formula & case & method & remark & result \\
\hline
chlorine-passivated silicon (001) 2×1 surface with one buried C atom just under the reaction site & reaction SiCl2(g) + Cl* → SiCl3* (insertion in a surface bond) at a surface Si atom, lateral cell area of 2.36 nm² & rev-vdW-DF2//r2SCAN+rVV10 & not checked against measurements & adsorption energy before reaction (negative if bound) -0.29 eV; reaction energy (from the separated reactants to the product) -1.05 eV \\
clean Ge(001)-2×1 & reaction C2H4(g) → C2H4* (addition to dangling bonds; one C atom bonds to each site) at the two atoms of one dimer (bare Ge and bare Ge), 2.56 nm² cell & RPBE//r2SCAN+rVV10 & not checked against measurements & adsorption energy before reaction (negative if bound) -0.06 eV; reaction energy (from the separated reactants to the product) -0.55 eV \\
Si(111):H (1 H per top Si) & etch step (*Si)GeH2F + HCl(g) → *SiH + GeH2ClF(g) (HCl breaking the last Ge-Si back bond), 1.15 nm² slab model & HSE06-D3(BJ)//r2SCAN+rVV10 with a CCSD(T) cluster correction & not checked against measurements & adsorption energy before reaction (negative if bound) -0.29 eV; reaction energy (from the separated reactants to the separated products) -0.20 eV; reaction energy (from the separated reactants to the adsorbed products, before desorption) -0.42 eV; desorption energy of the gaseous product 0.21 eV \\
β-phase Si$_3$N$_4$ (10-10) surface functionalized with NH$_2$ at 4.5 groups/nm² and NH at 4.5 groups/nm² & etch step (*N)3Si(NH2) + HF(g) → (*N)2SiF(NH2) + *NH (HF breaking the Si-N back bond, with a neighbouring group of the surface as the proton's relay), 1.32 nm² slab model & r2SCAN+rVV10 & not checked against measurements & adsorption energy before reaction (negative if bound) -0.90 eV; reaction energy (from the separated reactants to the product) -0.49 eV; reaction energy (from the separated reactants to the product, at the best site found) -0.85 eV \\